Simulation summary

tetragonal Cu1 K5 O2 Te1 [P4/mmm] by DFT-HSE06 → computed bandgap energy 2.53 eV
orthorhombic C3 Ti2 W1 [Amm2] by DFT (LDA) → computed bandgap energy 0.00 eV
LaLuV2O8 [I-4m2], on the lattice of LuInV2O8 by HISS → computed bandgap energy 5.30 eV
cubic Ir3 Ni1 [Pm-3m] by DFT-PBEsol → computed bandgap energy 0.00 eV